HfS$_{2}$ (P-3m1) with 2.08% of the Hf sites occupied by V (3.1×10²⁰ cm⁻³), layered bulk, periodic dopants (q = 0), undoped r2SCAN+rVV10 cell, w/o SOC | TASK on r2SCAN+rVV10 geometries (remark: not checked against measurements) | majority-channel V d-level centroid in the conduction band, E − E$_{VBM}$ 2.31 eV | lower edge of the majority-spin V d band in the conduction band relative to the VBM 2.29 eV | top of the vanadium d level, majority spin, in the conduction band, above the valence band edge 2.32 eV | filling fraction of the majority-spin V d state in the conduction band 0.0 % | localization on V of the majority-spin V d level in the CB 37 %